crystal	space group	system	theory	result
Al8AsP3Sb4	R3m	+1% uniaxial strain along [11-20]	DFT-PBEsol	calculated energy band gap 0.28 eV
Hf2ZrSiO8	P2, No. 3	-	DFT-PBE	calculated energy band gap 3.72 eV
VSeTe	-	two-dimensional (2D) nanosheet	DFT-PBE	magnetic moment per atom 0.33 μ_B/atom
AuCrTe2	P-3m1	-	HSE03	magnetic moment per atom 0.79 μ_B/atom
AuScO2	P4/mmm	-	r2SCAN+D3(BJ)	cell volume per atom 14.1 A^3/atom
Rb2Co3HfF12	R-3m, No. 166	-	PBE+U	highest spin magnetic moment among all atomic sites 2.790 μ_B
InGaN2	P3m1	-	vdW-DF-cx	cell volume per atom 13.8 A^3/atom
Al4Te2SeS	P3m1	-	PBE+D3(BJ)	ρ 3.700 g/cc; mean nearest-neighbour distance 2.517 Å; lattice parameter a 3.857 Å; unit cell dimension c 16.52 Å; mean distance between the aluminum site and the 4 closest atoms 2.540 Å
MgZn5O6	P3m1, No. 156	-	DFT-r2SCAN	cell volume per atom 11.8 A^3/atom
Fe3Co4Pd5	Pmmm, No. 47	-	optB86b-vdW	average DOS within approximately ±0.4 eV of the Fermi level 0.928 states/eV per atom; spin polarization around the Fermi energy -64.62 %; highest spin magnetic moment among all atomic sites 3.036 μ_B
Ba2PbHfO6	P4/mmm, No. 123	-	HSE06@PBE	calculated lowest direct band-gap energy E_dir 2.262 eV
Sn2GeS3	P-3m1, No. 164	-	DFT-PBEsol	formation energy -0.45 eV atom⁻¹
V3Al2N	P4_132, No. 213	-	revPBE	average DOS within approximately ±0.4 eV of the Fermi level 0.597 states/eV per atom
CsTlI2	P-3m1, No. 164	-	DFT-PBEsol	cell volume per atom 47.7 A^3/atom
beta-MnO2	P42/mnm	+0.75% uniaxial strain along [110]	DFT-PBEsol	magnetic moment per atom 0.00 μ_B/atom
ordered Mg0.25Zn0.75O	P3m1, No. 156	ε_biax = -1.5% in the (10-10) plane	DFT-PBE	ε⊥ (normal to the (10-10) plane) 1.566 %